Computed values

Formula & Case & Theory & Remark & Result \\
\hline
monoclinic HfO2(001) after amination to coverages of 3.8 nm⁻² bridging NH2 and 3.8 nm⁻² bridging OH & HfCl4 adsorbed on a full inhibitor layer of butanethiol (bound by BuSH + NH2* → C4H9S* + NH3; 3.8 per nm²), slab cell with a surface area of 1.06 nm² & optB88-vdW//r2SCAN+rVV10 & not checked against measurements; the slab has a lower form & molecular ΔE_ads (negative for binding) -0.46 eV \\
bare TiN(100) & reaction [C6H5N]H* + Mn(iPr-amd)2 → [C6H5N]Mn(iPr-amd)* + HiPr-amd (Mn(iPr-amd)2 = bis(N,N'-diisopropylacetamidinato)manganese) at a full inhibitor layer of aniline (bound by aniline → C6H6N* + ½ H2; 4.5 per nm²), 1.78 nm² cell, gas at 10 Pa & transition-state theory on optB88-vdW//r2SCAN+rVV10 & not checked against measurements; a structure isn't fully relaxed; from a constrained structure, not a true saddle; the final products' energy is unknown; with estimated vibrations & log10 of the site-normalised net rate (s⁻¹) at 150 °C, parallel reactions not considered -56.8; log10 of the site-normalised net rate (s⁻¹) at 250 °C, parallel reactions not considered -46.9; log10 of the site-normalised net rate (s⁻¹) at 350 °C, parallel reactions not considered -40.1 \\
bare Ru(0001) & bis(hexafluoroacetylacetonato)copper adsorbed on a full inhibitor layer of (dimethylamino)trimethylsilane (bound by SiMe3(NMe2) → SiC5H14N* + ½ H2; 1.9 per nm²), 1.57 nm² cell & transition-state theory on optB88-vdW//r2SCAN+rVV10 & not checked against measurements; the adsorbed precursor is ionized, so this holds only at about one per cell; with estimated vibrations & molecular desorption activation energy from the local Arrhenius slope at 250 °C 1.52 eV; log10 k_des (k_des in s⁻¹) for desorption of the intact molecule at 150 °C 0.7; log10 k_des (k_des in s⁻¹) for desorption of the intact molecule at 250 °C 4.2; log10 k_des (k_des in s⁻¹) for desorption of the intact molecule at 350 °C 6.5 \\
bare W(110) & tetrakis(dimethylamido)hafnium adsorbed on a full inhibitor layer of dichlorodimethylsilane (bound by SiMe2Cl2 → SiC2H6* + 2 Cl*; 2.0 per nm²), less one molecule per cell,, 1.48 nm² cell & r2SCAN+rVV10 & - & nearest-neighbour distance from the molecule's H to surface W 2.21 Å; precursor Hf height above the top non-hydrogen atom of the undisturbed layer 1.6 Å; Bader net charge of the adsorbate 0.06 e \\
α-cristobalite SiO2(101) at a coverage of 4.9 Cl nm⁻² & reaction RuCp2 → Ru(C5H5)* + C5H5* (opening one of the surface's Si-O bonds; RuCp2 = bis(cyclopentadienyl)ruthenium), surface cell area 1.63 nm², p = 10 Pa & transition-state theory on r2SCAN+rVV10 & this method missed its lab check on sticking probabilities; other bonds change too; with estimated vibrations & base-10 logarithm of the Arrhenius A factor for reaction from the adsorbed precursor state in s⁻¹ at 250 °C 11.6; log10 of the rate constant from the adsorbed state in s⁻¹ at 250 °C -44.9 \\
bare Cu(111) & reaction Ru(acac)3 → Ru(acac)2* + acac* (Ru(acac)3 = tris(acetylacetonato)ruthenium), 1.48 nm² cell, gas at 10 Pa & transition-state theory on r2SCAN+rVV10 & this method missed its lab check on sticking probabilities; a lower, reacted state exists; the saddle may be that of another motion & Arrhenius parameter E_a for the rate constant from the adsorbed state at 250 °C 0.41 eV; base-10 logarithm of the Arrhenius A factor for reaction from the adsorbed precursor state in s⁻¹ at 250 °C 12.6; log10 of the rate constant from the adsorbed state in s⁻¹ at 250 °C 8.7; log10 of the reverse rate constant in s⁻¹ at 250 °C 2.2; log10 of the gross forward rate per site in s⁻¹ at 250 °C, not corrected for the reverse reaction 2.9 \\